Calculated properties

formula  symmetry  system  functional  remark  result
gas-phase Au⁻ loss from Au(PF3)⁻ with PF3 as the neutral fragment  -  -  ωB97M-V//ωB97X-D3(BJ)  not checked against measurements  D(0 K) 0.65 eV
Al3Sc  Pm-3m, cubic  antisite mixing between the sublattices, long-range order parameter 0.00, where 1 is ordered and 0 random  GGA-PBEsol  the lattice partly rebuilt itself on relaxing; a cell changed shape, which a film might not allow  ρ_calc 2.92 g/cm^3; ΔV/V0 vs. the defect-free crystal with equal site count (uncertainty ≥ 0.5 percentage points) 5.8 %
rocksalt ZrN  -  manganese-for-zirconium substitution  r2SCAN meta-GGA  not checked against measurements  relaxation volume -1.9 Å³; on-site magnetic moment of the solute 4.2 μ_B; ΔM_tot (defective minus pristine cell) 4.4 μ_B; rate of change of formation energy with (001) in-plane biaxial tensile strain 49 meV/%; formation energy change per unit tensile strain under [100] uniaxial stress 20 meV/%
isolated Cu⁰–Tc⁰ atom pair  -  lowest electronic state found, spin-unrestricted  scalar-relativistic r2SCAN  -  ⟨S²⟩ value at R = 0.7 Å 2.02; ⟨S²⟩ value at R = 0.8 Å 2.02; ⟨S²⟩ value at R = 0.9 Å 2.03; ⟨S²⟩ value at R = 1 Å 2.05; ⟨S²⟩ value at R = 1.1 Å 2.04; ⟨S²⟩ value at R = 1.2 Å 2.03
GaN  -  complex of a fluorine-for-nitrogen substitution and a phosphorus-for-nitrogen substitution, charge 0, atom: F with 3 Ga at 1.91 to 2.46 Å, part of the defect  r2SCAN ΔSCF  such values missed their lab check, which had only other elements  F 1s core-level shift with respect to F_N in the +2 charge state -1.77 eV; initial-state F 1s binding-energy shift with respect to the F_N defect with charge +2 -2.09 eV; final-state contribution to the F 1s core-level shift relative to F on the N site in charge state +2 0.32 eV
gaseous bis(1-dimethylamino-2-methyl-2-propoxo)germanium (Ge(dmamp)2)  -  C atom (bonded to 2 H, N and C; C-N 1.47 Å, C-C 1.56 Å), isolated molecule  PBEsol ΔSCF on r2SCAN+rVV10 geometries  -  EB(C 1s) (E_vac = 0, calibrated to one experimental line) 290.72 eV; C 1s binding energy shift relative to C bonded to 4 H in gas-phase CH4 -0.12 eV
2H-WS2  P63/mmc  C on S's site, 2H polytype, at the measured lattice, charge 0, atom: S with 3 W at 2.39 to 2.41 Å, 4.0 Å from the defect  HSE06 ΔSCF on r2SCAN geometries  such values missed their lab check, which had only other elements  ΔBE(S 2p) vs. defect-free bulk -0.08 eV
gas-phase reaction Mo(CH2CHCH2)4 → MoH(CH2CHCH2)3 + CH2CCH2  -  -  r2SCAN+rVV10//PBE0-D3(BJ)  not checked against measurements  ΔrH(298 K) 200.0 kJ/mol